Calculated properties

Compound; Space group; System; Functional; Change in total cell magnetization due to one vacancy [μB]
Ag4O13Ru4; P2/c; neutral O vacancy; r²SCAN; 0.00
L12 Pt3Sn; -; neutral Pt vacancy; r²SCAN; 0.00